First-principles data

## SrBi2HfS5O (space group P1)
BEEF-vdW results
remark: doubtful: it includes the strain energy of another functional's geometry
formation energy referenced to the R3 phases of SrBi2HfO6 and SrBi2HfS6: -18.01 meV atom⁻¹

## In2Ni2Mg3 (0001) surface (space group R-3m, rhombohedral), 13.9 Å thick film
PET-OMat-S (machine-learned potential) results
E_surf: 0.81 J m-2

## Al2GeSe (space group I-42d), I substituting for Se, 1 in 10
optB86b-vdW results
remark: doubtful: it includes the strain energy of another functional's geometry
substitution energy: 1.77 eV

## NbMoSe4 (space group Pmma, orthorhombic)
r2SCAN+D3(BJ) results
near-Fermi-level density of states (DOS, window half-width ≈ 0.4 eV): 0.529 states/eV per atom
shear modulus (VRH average): 28.69 GPa
polycrystalline Young's modulus (Hill): 71.65 GPa
Poisson's ratio from the Hill-averaged bulk and shear moduli: 0.248

## CdBeHg2Te4 (space group I-42m)
PET-MAD-S 1.6 (machine-learned potential) results
volume per atom: 31.6 Å³/atom

## Ru2PtCuAl2 (space group P4/mmm), Pd substituting for Pt, 1 in 4
MS-PBEl results
near-Fermi-level density of states (DOS, window half-width ≈ 0.4 eV): 0.803 states/eV per atom

## SnGa5Fe10 (space group Immm, orthorhombic)
GGA-PBEsol results
net magnetization: 1.20 μB/atom

## SnSb2Te4 (space group R-3m, rhombohedral), point defect Li_Sn, substitution level 1/4
r2SCAN+rVV10 results
substitution energy: -1.16 eV